First-principles data

We ran r2SCAN+rVV10 on C4H9FNO3P (space group P2_12_12_1, No. 19) and found that its formation energy is -0.73 eV per atom.
When La2CoAgN (space group P4/mmm, No. 123) is calculated with DFT-r2SCAN, the mean Bader charge (La) is 1.44 e, the mean Bader charge (Co) is -0.04 e, the mean Bader charge (Ag) is -1.23 e and the mean Bader charge (N) is -1.60 e.
When Ni3Cr10O18 (space group P-3, No. 147) is calculated with r2SCAN+U, the nearest neighbours (Cr–O) is 1.96 Å and the nearest neighbours (Ni–O) is 2.03 Å.
We ran DFT-r2SCAN on Gd2Te4SO14 (space group P-1, No. 2) and found that its mean Bader basin volume (Gd) is 14.1 Å³, its mean Bader basin volume (Te) is 18.7 Å³, its mean Bader basin volume (S) is 3.5 Å³ and its mean Bader basin volume (O) is 14.5 Å³.
We ran DFT-r2SCAN on V2MoIn (space group P4/mmm, No. 123) and found that its resistivity times mean free path along worst axis is 75.8 ×10⁻¹⁶ Ω m².
When Ca5Pt2Bi (space group I4/mcm) is calculated with DFT-r2SCAN, the unscreened plasma energy of free electrons is 2.20 eV, the least unscreened plasma energy over polarisations is 1.77 eV, the lowest plasmon is 10.85 eV, the sunlight absorbed by an opaque piece is 55 %, the daylight through a 10 nm film is 43 % and the width of hyperbolic range is 0.00 eV.
When Co3Ni13 (space group Amm2, No. 38) is calculated with r2SCAN+SOC, the magnetic anisotropy constant is 0.71 MJ/m³, the magnetic anisotropy energy is 0.047 meV per magnetic atom, the magnetic anisotropy field is 1.7 T, the magnetic hardness parameter is 0.90, the bound on the energy product is 216 kJ/m³ and the spin magnetisation is 1.04 T.
When MnSnO3 (space group R-3c) is calculated with r2SCAN+U, the density is 6.23 g/cm³.
When alpha-distrontium divanadate (space group P-1, No. 2) is calculated with DFT-r2SCAN, the bulk over shear modulus is 2.27, the longitudinal sound speed is 4.77 km/s, the transverse sound speed is 2.51 km/s, the mean sound speed is 2.81 km/s, the Debye temperature is 343 K and the minimum lattice thermal conductivity is 0.91 W/(m K).
We ran DFT-r2SCAN on LaAl5 (space group P6/mmm) and found that its absorption of a small sphere in water (400 to 700 nm) is 10 μm²/μm³ and its absorption of a small sphere in water (700 to 1350 nm) is 2.6 μm²/μm³.
We ran r2SCAN+rVV10 on CaLa4As5 (space group Immm, No. 71) and found that its unscreened plasma energy of free electrons is 2.28 eV, its least unscreened plasma energy over polarisations is 1.81 eV, its lowest plasmon is 10.40 eV, its sunlight absorbed by an opaque piece is 67 %, its daylight through a 10 nm film is 54 % and its width of hyperbolic range is 0.00 eV.
We ran r2SCAN+rVV10 on C12H11Cl2MnN5O (space group Cc, No. 9) and found that its electrons per atom (filled shells, Mn 3d) is 5.2, its band centre from the valence band top (filled shells, Mn 3d) is -1.88 eV, its electrons per atom (filled shells, C 2p) is 2.5, its band centre from the valence band top (filled shells, C 2p) is -6.02 eV, its electrons per atom (filled shells, O 2p) is 4.7 and its band centre from the valence band top (filled shells, O 2p) is -4.98 eV.
We ran DFT-r2SCAN on recoil-free γ-ray resonance absorption by iridium-193 in Ca2MgIr4P3 (space group P-4m2, No. 115) and found that its mean isomer shift against Ir metal is 0.14 mm/s.
When K2VCl4 (space group I4/mmm, No. 139) is calculated with r2SCAN+U+rVV10 shifted to the HSE06 gap, the onset of direct absorption at 1 per μm is 5.45 eV, the calculated onset above band gap is 1.45 eV, the onset of direct absorption at 10 per μm is 5.54 eV, the direct absorption at 589 nm is 0.00 per μm and the efficiency of an ideal solar cell 0.5 μm thick by direct absorption is 0.0 %.
When PdTeI (space group P42/mmc) is calculated with r2SCAN+rVV10, the volume is 29.3 Å³ per atom.
When Cs3CeY2Se6 (space group C2/m) is calculated with r2SCAN+rVV10, the mean Bader charge (Cs) is 0.77 e, the mean Bader charge (Ce) is 1.82 e, the mean Bader charge (Y) is 1.98 e and the mean Bader charge (Se) is -1.35 e.
When Na3BiCr2S6 (space group C2/m) is calculated with DFT-r2SCAN, the electron density of states mass is 1.6 m_e, the effective density of conduction states at 300 K is 5.3e+19 per cm³, the distance to the next conduction band of its spin is 0.11 eV, the distance to the conduction bottom of the other spin is 0.85 eV, the hole mass is 3.1 m_e and the hole density of states mass is 2.2 m_e.
When MgAg2Ga (space group Fm-3m, No. 225) is calculated with DFT-r2SCAN, the interband ε2 (0.5 eV) is 25, the interband ε2 (0.75 eV) is 15, the interband ε2 (1 eV) is 4.5, the interband ε2 (1.25 eV) is 2.2, the interband ε2 (1.5 eV) is 3.0 and the interband ε2 (2 eV) is 27.
We ran DFT-r2SCAN on Ac3Al4Sn2 (space group C2/m, No. 12) and found that its electrons per atom (filled shells, Ac 6d) is 2.2, its band centre from the Fermi level (filled shells, Ac 6d) is -2.01 eV, its electrons per atom (filled shells, Ac 5f) is 0.3, its band centre from the Fermi level (filled shells, Ac 5f) is -3.03 eV, its electrons per atom (filled shells, Al 3p) is 2.2 and its band centre from the Fermi level (filled shells, Al 3p) is -2.77 eV.
We ran DFT-r2SCAN on PdCuSn (space group I4mm, No. 107) and found that its resistivity times mean free path along worst axis is 10.5 ×10⁻¹⁶ Ω m².
When Ca2Cu4GaSn3 (space group P-4m2, No. 115) is calculated with DFT-r2SCAN, the permittivity at 633 nm (ε1) is -10 and the permittivity at 633 nm (ε2) is 11.
We ran r2SCAN+rVV10 shifted to the HSE06 gap on C14H20N2O10 (space group P-1) and found that its refractive index at 589 nm (at 33° from c) is 1.60, its refractive index at 589 nm (at 41° from a) is 1.76 and its refractive index at 589 nm (at 24° from b) is 1.81.
We ran DFT-r2SCAN on ScZr3N (space group Pm-3m) and found that its colour CIELAB (L*) is 73, its colour CIELAB (a*) is 3, its colour CIELAB (b*) is -4 and its colour CIELAB (C*) is 5.
When Mg4Ir7Si6 (space group Im-3m) is calculated with DFT-r2SCAN, the plasma frequency is 2.70 eV, the rms Fermi velocity is 3.13 ×10⁵ m/s and the resistivity times mean free path is 23.8 ×10⁻¹⁶ Ω m².
We ran DFT-r2SCAN on TiFeRh2 (space group P4/mmm, No. 123) and found that its electrons per atom (filled shells, Ti 3d) is 2.8, its band centre from the Fermi level (filled shells, Ti 3d) is -2.75 eV, its electrons per atom (filled shells, Fe 3d) is 6.5, its band centre from the Fermi level (filled shells, Fe 3d) is -3.49 eV, its electrons per atom (filled shells, Rh 4d) is 8.4 and its band centre from the Fermi level (filled shells, Rh 4d) is -3.15 eV.
When SrPd4Ga2Al (space group R-3m, No. 166) is calculated with DFT-r2SCAN, the colour CIELAB (L*) is 84, the colour CIELAB (a*) is 2, the colour CIELAB (b*) is 15 and the colour CIELAB (C*) is 15.
When BaAuCmSe3 (space group Cmcm) is calculated with r2SCAN+rVV10, the hole mass (along a) is 0.36 m_e, the hole mass (along c) is 1.2 m_e and the hole mass (along b) is 1.4 m_e.
We ran r2SCAN+rVV10 on AuSbPo (space group C2/c, No. 15) and found that its mean Bader charge (Au) is -0.52 e, its mean Bader charge (Sb) is 0.43 e and its mean Bader charge (Po) is 0.09 e.
We ran DFT-r2SCAN on Sr3Zn2Ga4 (space group P-6m2, No. 187) and found that its formation energy is -0.47 eV per atom.
When Hg2PaF6 (space group P-31m, No. 162) is calculated with DFT-r2SCAN, the unscreened plasma energy of free electrons is 2.86 eV, the least unscreened plasma energy over polarisations is 0.21 eV, the lowest plasmon is 1.68 eV, the interband onset is 2.88 eV, the width of clear window above plasmon is 1.20 eV and the sunlight absorbed by an opaque piece is 67 %.
When InHfTe2 (space group P-3m1, No. 164) is calculated with r2SCAN+rVV10, the mean Bader basin volume (In) is 30.4 Å³, the mean Bader basin volume (Hf) is 15.3 Å³ and the mean Bader basin volume (Te) is 35.9 Å³.
When Sr3MgOs2O9 (space group P-3m1, No. 164) is calculated with DFT-r2SCAN, the mean spins with what they induce (Os) is 2.41 μB.